Simulation summary

* nickel–bromine neutral-atom pair in isolation, lowest-energy electronic solution found, vs. two non-interacting atoms: scalar-relativistic Hartree-Fock (remark: not checked against measurements) E_int at R = 2 Å -0.981 eV
* selenium–krypton neutral-atom pair in isolation, lowest-energy electronic solution found, vs. two non-interacting atoms: scalar-relativistic Hartree-Fock (remark: not checked against measurements) E_int at R = 1.3 Å 50.42 eV, E_int at R = 1.4 Å 34.22 eV, E_int at R = 1.5 Å 23.30 eV, E_int at R = 1.6 Å 15.97 eV, E_int at R = 1.8 Å 7.856 eV, E_int at R = 2 Å 4.339 eV
* chlorine–antimony neutral-atom pair in isolation, lowest-energy electronic solution found, vs. two non-interacting atoms: scalar-relativistic PBE0 (remark: not checked against measurements) E_int at R = 0.6 Å 931.5 eV, E_int at R = 0.7 Å 554.7 eV, E_int at R = 0.8 Å 340.2 eV, E_int at R = 0.9 Å 218.4 eV, E_int at R = 1 Å 145.3 eV, E_int at R = 1.1 Å 98.35 eV
* argon–rubidium neutral-atom pair in isolation, lowest-energy electronic solution found, vs. two non-interacting atoms: scalar-relativistic LDA (remark: not checked against measurements) E_int at R = 0.2 Å 12053.3 eV, E_int at R = 0.25 Å 7369.0 eV, E_int at R = 0.3 Å 4809.9 eV, E_int at R = 0.35 Å 3328.9 eV, E_int at R = 0.4 Å 2403.3 eV, E_int at R = 0.45 Å 1733.3 eV